Computed values

PBEsol run on Zr3NbN3 (001) [Cmcm, #63], 4.6 Å film finished: calculated bandgap energy = 0.00 eV
PBEsol run on SnSi11 [C222, #21], V(Si)^0 defect (site 4 of 5), 24-atom cell, Sn-rich finished: E_f = 3.11 eV
PET-MAD-S 1.6 (machine-learned potential) run on Ti2TaZn6 [P6/mmm] finished: bulk modulus = 105 GPa
r2SCAN run on chalcopyrite ZnSiSb2, P(Sb) defect, 1 in 32 finished: lattice parameter along the a axis = 6.043 angstrom, cell length c = 11.89 angstrom, average distance from the impurity site to the 4 nearest atoms = 2.372 angstrom, volumetric strain based on volume per atom = -1.115 %
LDA run on lithium niobate-type zinc metagermanate, Ag(Zn) defect, 1 in 14 finished: calculated maximum bandgap in the neighbourhood of the Fermi energy = 0.795 eV, calculated energy separation between the highest filled and lowest empty states = 0.000 eV
PET-OMat-S (machine-learned potential) run on Hf6GeAs2 [P-62m, #189] finished: lowest zone-centre optic mode frequency (negative when imaginary) = 73.87 cm⁻¹
BEEF-vdW run on pyrochlore Y2Mo2O7, Sr(Y) defect, 1 in 8 finished: N(E) within ~0.4 eV of E_F = 0.293 states/eV per atom, degree of spin polarisation around E_F = 96.90 %, total magnetization of the cell = 15 μ_B, maximum site-projected spin moment = 1.723 μ_B
r²SCAN+rVV10 run on Sr3Fe2GaO9 [P-3m1, #164], Zn(Fe) defect, 1 in 6 finished: N(E) within ~0.4 eV of E_F = 0.151 states/eV per atom, degree of spin polarisation around E_F = -7.68 %, total magnetization of the cell = 15.12 μ_B, maximum site-projected spin moment = 2.546 μ_B
MS-PBEl run on Bi2Se3 (bismuth selenide) [R-3c, #167], (0001) surface plane, 13.0 Å film finished: calculated E_g^dir = 1.135 eV [measured: bulk Bi2Se3 (R-3m): band gap 0.3 eV (298 K)]
r²SCAN+SOC run on BaRh2GaAs [I4mm, #107], Sn(Ga) defect, 1 in 5 finished: substitution energy = 0.47 eV
rVV10 run on Bi6S11I [P1, #1], middle pair finished: pair binding energy (negative = bound) = -0.900 eV
SG4 run on Ti3CoRu2Si3 [Amm2, #38] (remark: doubtful: the average over energy may be far from the value at the Fermi level itself, and can even change the other way) finished: N(E) within ~0.4 eV of E_F = 0.670 states/eV per atom
PBEsol+DMFT run on BaNb4O6 [Cmmm, #65] finished: maximum dynamically screened moment of a d shell in the paramagnetic state = 0.133 μ_B, largest instantaneous d-shell moment m_inst = 1.545 μ_B
PBEsol run on Co5Te6 (10-11) [R-3, #148], 16.2 Å film finished: vacuum work function = 4.58 eV
LDA run on K2MnH6 [Fm-3m], (110) surface, 11.4 Å film finished: magnetic moment per atom = 0.33 μB/atom
r2SCAN run on Ti2NbRu3 [P4/mmm, #123] finished: formation energy from the elements = -0.65 eV per atom